- ordered CdI1.5Cl0.5 (R-3m), 2D sheet, 3 layers: HSE06@PBE electron affinity χ 4.00 eV
- Bi2S3 (R-3m), sheet, 2 layers: r2SCAN+D4 electron affinity χ 5.25 eV
- MgSiO3 (C2/m), (001) surface, 22.2 Å film: DFT-PBE electron affinity χ 3.34 eV
- LiBiO3 (lithium bismuthate) (R-3c), (11-20) facet, 10.8 Å film: PBE+D3(BJ) electron affinity χ 6.94 eV
- (11-20)-oriented trigonal lithium niobate surface, 7.7 Å film: optB88-vdW electron affinity χ 4.50 eV; vs measured: LiNbO3 (R3c): electron affinity 1.5 eV
- SnGeHf2O6, 2D sheet: PBE0@PBE (remark: doubtful) electron affinity χ 1.89 eV
- InGaSSe, 2D sheet: HSE06@PBE (remark: doubtful) electron affinity χ 4.28 eV
- (100)-oriented tetragonal strontium titanate surface (I4/mcm), 8.2 Å film: DFT-PBE electron affinity χ 3.64 eV; vs measured: SrTiO3 (perovskite, Pm-3m): electron affinity 4.1 eV
- SiO2 (silica), (110)-oriented slab, about 12 Å thick: DFT-PBEsol electron affinity χ 3.93 eV
- (11-20)-oriented PbSb2O6-type calcium metaantimonate surface (P-31m), 7.9 Å film: HSE06@PBE electron affinity χ 5.08 eV
- Bi2SSeTe, 2D sheet: DFT-PBEsol (remark: doubtful) electron affinity χ 4.74 eV
- (100)-oriented t-hafnium oxide surface, 5.3 Å film: DFT-PBEsol electron affinity χ 2.14 eV; vs measured: HfO2 (phase not stated): electron affinity 2.5 eV
- BiSb3S3Te3 (Cm), sheet, 2 layers: HSE06@PBE (remark: doubtful: the step to a band edge, which was taken from another method's bands, may not hold here) electron affinity χ 5.38 eV
- ordered InSe0.75S0.25 (Cm), 2D sheet, 2 layers: PBE+D3(BJ) (remark: doubtful) electron affinity χ 4.55 eV
- (11-20)-oriented CuPt-ordered Ga0.5Al0.5As surface, 8.1 Å film: PBE+D3(BJ) electron affinity χ 4.04 eV
- (10-10)-oriented PbSi5C6 surface (P31m), 14.4 Å film: DFT-r2SCAN electron affinity χ 4.27 eV